With LC-ωPBE-D3(BJ)/SMD//B3LYP-D4, we obtain for the Si-Si bond-breaking attack of HF₂⁻(aq) on the Si(SiH₃)₂(OH)-SiH₃ cluster model of silicon (1 further explicit water, etchant at 1 mol/L, associative path) (remark: this method missed its lab check; rough, as its top isn't a saddle; with so few waters the separated reactants lie too high, so the etchant seems too reactive) a Gibbs energy barrier at 25 °C (largest rise from the reactants or any minimum reached first) of 98.9 kJ/mol and a log10 of the Eyring rate per bond in s⁻¹ (25 °C, 1 mol/L of etchant) of -4.5.

Calculations on a single Mg atom adsorbed on the bare (001) surface of W₂N in the tetragonal β-Mo₂N structure with transition-state theory on r²SCAN+rVV10 with rev-vdW-DF2's prefactor (remark: this method missed its lab check on barriers; the program warned about an electronic state; the slab's magnetism may be an artefact; the surface is metastable, as it has a lower form) yield a rate per path of hopping in the easiest direction (25 °C) of 1400 s⁻¹, a rate per path of hopping in the easiest direction (100 °C) of 120000 s⁻¹, a rate per path of hopping in the easiest direction (250 °C) of 1.9e+07 s⁻¹ and a rate per path of hopping in the easiest direction (400 °C) of 3.2e+08 s⁻¹.

With ωB97X-D3(BJ), we obtain for gaseous SiH2(OSiMe3)⁻ (singlet, anion of: dihydrido(trimethylsiloxo)silicon) a zero-point energy of 3.539 eV.

Calculations on the reactant complex of the gas-phase reaction Si(OCH3)3(CH2CH2CH3) + Si(OH)(NH2)3 → Si(NH2)3(OSi(OCH3)2(CH2CH2CH3)) + CH3OH (singlet; second reactant: a molecular model of a silanol on nitride; surface modeled: silicon nitride) with ωB97X-D3(BJ) yield a H-O distance (bond that the reaction forms) of 1.94 Å and a H-O Mayer bond order (bond that the reaction forms) of 0.04.

With DD-RSH-CAM, we obtain for Li on In's site in bixbyite In2O3 (Ia-3) (on the 24d site with 6 O neighbours at a mean 2.19 Å) (remark: this charge state isn't settled) a distance from the Li atom to its nearest neighbour, O (charge +4) of 1.76 Å, a displacement of the Li atom from the lattice site (charge +4) of 0.79 Å, a distance from the Li atom to its nearest neighbour, O (charge +3) of 1.87 Å, a displacement of the Li atom from the lattice site (charge +3) of 0.73 Å, a distance from the Li atom to its nearest neighbour, O (charge +1) of 2.01 Å and a displacement of the Li atom from the lattice site (charge +1) of 0.45 Å.

With rev-vdW-DF2, we obtain for the surface step SiClN(CH₃)₂(ads) → SiN(CH₃)₂(ads) + Cl(ads) on CsCl-structured RuSi(110) with mixed Ru/Si termination a Si-Cl distance in the transition state (breaking bond) of 2.56 Å, a magnitude of the transition state's imaginary frequency (rigid slab) of 109 cm-1, a net Bader charge on the adsorbate in the transition state of 0.11 e and a zero-point correction to the forward barrier of -0.05 eV.

With RPBE-D3//r²SCAN+rVV10, we obtain for Ti(NMe2)4 adsorbed on bare amorphous InGaZnO4 (coverage 0.86 per nm², reacted: split into TiC6H18N3 (on O and Zn) and C2H6N (on Ga), 1 Ti-N bond opened) (remark: not checked against measurements; one small patch, and a learned potential made the glass; other products may be lower) a reactive adsorption energy from the gas (negative if exothermic) of -3.33 eV.

With r²SCAN, we obtain for an O vacancy in a stack of monoclinic HfO2(001) between TaC(001) electrodes (6.3 Å from the electrode's outer plane at interface 2, in the monoclinic HfO2, at a site bonded to 3 Hf, 7.5×10¹³ per cm²) (remark: one site in one model; not checked against measurements) a formation energy at the electrode's Fermi level (against O2 molecules) of 6.48 eV, a scavenging energy to move this site's O into the electrode (negative if favourable) (between the electrode's inner atoms) of 7.69 eV, a scavenging energy to move this site's O into the electrode (negative if favourable) (in a vacancy of C that the electrode already has) of 3.65 eV and an energy to move this site's O to the nearer interface (negative if favourable) of 1.59 eV.

Calculations on the reaction CCCCC* → CCC* + C2* on Rh(211) with harmonic transition-state theory on RPBE//rev-vdW-DF2 yield a log10 of the forward rate constant in s⁻¹ (200 °C) of 5.4, a log10 of the forward rate constant in s⁻¹ (300 °C) of 6.8, a log10 of the forward rate constant in s⁻¹ (400 °C) of 7.8 and a log10 of the backward rate constant in s⁻¹ (300 °C, per site at unit coverages) of -1.0.

Calculations on an Ir interstitial defect (Irᵢ) in β-silicon nitride (spin-polarized, total moment 1 μB at charge state -2 and 0 μB at charge state -3, not the lowest-energy structure but a metastable one at charge state -2) with r²SCAN (remark: one charge is never the lowest (negative U); the carrier changes its orbital on the way; from an extrapolated curve; such barriers missed their lab check, and real ones can be far lower) yield a classical capture barrier from the configuration-coordinate curves (hole capture at charge -3) of 1.49 eV.

Calculations on gaseous Pd(allyl) (name: (allyl)palladium) with ωB97M-V//ωB97X-D3(BJ) (remark: not checked against measurements; lacks the spin-orbit correction) yield a vertical electron affinity of 0.23 eV.

Calculations on the gas-phase dissociation Mo(allyl)(CO)2 → Mo(allyl)(CO) + CO with PBE0-D3(BJ)//ωB97X-D3(BJ) (remark: not checked against measurements; a ground state's spin is unsure) yield a bond dissociation energy at 0 K of 1.93 eV.

With r²SCAN-D4//ωB97X-D3(BJ), we obtain for the reaction MoClI(g) + e⁻ → MoI⁻(g) + Cl(g) (remark: not checked against measurements) a thermochemical threshold energy at 0 K of 2.45 eV.

Calculations on the gas-phase dissociative electron attachment e⁻ + CF3O → COF2 + F⁻ (parent molecule: trifluoromethoxy radical) with PBE0-D3(BJ)//ωB97X-D3(BJ) (remark: not checked against measurements) yield a thermochemical threshold energy at 0 K of -2.09 eV.

Calculations on silicon vacancies in 3C-silicon carbide (F4̄3m, No. 216) (defect charge +2, concentration 1e20 cm⁻³, carrier-phonon scattering not included) with PBEsol (partly with r²SCAN force constants) + T-matrix and Boltzmann transport (remark: the same calculation in r2SCAN missed its lab check on dopants that give free carriers; the defect's scattering is probably a little low; may not be converged in the phonon mesh; the change in the bonds probably reaches beyond the atoms calculated; rough, as its electronic state depends on the k-points; a lower structure may have been missed; this charge state may not be the stable one; sensitive to a small gap between the defect's levels) yield a lattice thermal conductivity at 300 K (free paths limited by boundaries to 20 nm) of 25.9 W/(m K), a lattice thermal conductivity at 300 K (free paths limited by boundaries to 100 nm) of 50.0 W/(m K) and a lattice thermal conductivity at 300 K (free paths limited by boundaries to 1000 nm) of 80.4 W/(m K).

Calculations on monoclinic (P21/c) HfO2 with Al on 12.5% of the cation sites and compensating vacancies on 3.12% of the O sites (clamped to the polar phase's (111) plane at +2% biaxial strain, in its own lowest orientation, one quasi-random Hf28Al4O62 cell) with DFT-LDA (remark: not checked against measurements; the monoclinic phase is strongly distorted) yield a shortest edge of the pseudocubic cell of 5.008 Å, a middle edge of the pseudocubic cell of 5.093 Å and a longest edge of the pseudocubic cell of 5.373 Å.